Q: What does WC give for Ba5As2OSe (space group P4/mmm, no. 123) (remark: doubtful: it includes the strain energy of another functional's geometry)?
A: The formation enthalpy is -1.58 eV atom⁻¹.

Q: What does SevenNet-l3i5 (machine-learned potential) give for IrTi7 (space group I4/mmm, no. 139) (remark: doubtful: it relaxed to a cell whose proportions differ from the given one's by over 8%)?
A: The formation enthalpy is -0.26 eV atom⁻¹.

Q: What does DFT-r2SCAN give for YAu2Al (space group Fm-3m)?
A: The formation enthalpy is -0.76 eV atom⁻¹.

Task: estimate the DFT-PBEsol result for BaCa3S4 (space group P4/mmm, no. 123).
Answer: formation enthalpy -2.12 eV atom⁻¹

Q: What does PET-OMat-S (machine-learned potential) give for Ni2Co3Ga (space group Cmmm)?
A: The formation enthalpy is -0.07 eV atom⁻¹.

Task: estimate the DFT-r2SCAN result for Mn6CN2 (space group P-31m, no. 162) (remark: doubtful).
Answer: formation enthalpy -0.28 eV atom⁻¹

Task: estimate the rev-vdW-DF2 result for InB3N2P2 (space group Pmm2, no. 25).
Answer: formation enthalpy 0.04 eV atom⁻¹

Q: What does DFT-r2SCAN give for TiNb3Co7Cu (space group R3m, no. 160)?
A: The formation enthalpy is -0.02 eV atom⁻¹.

Q: What does DFT-r2SCAN give for Ga2SbPAs2 (space group Imm2)?
A: The formation enthalpy is -0.07 eV atom⁻¹.

Task: estimate the DFT-r2SCAN result for UCo5Si3 (space group P4/mmm) (remark: doubtful).
Answer: formation enthalpy -0.45 eV atom⁻¹

Q: What does PET-OMat-S (machine-learned potential) give for TaTiNbMo5 (space group I4mm, no. 107)?
A: The formation enthalpy is -0.11 eV atom⁻¹.

Q: What does DFT-PBEsol give for La2Y2In2O (space group I4/mmm, no. 139)?
A: The formation enthalpy is -1.21 eV atom⁻¹.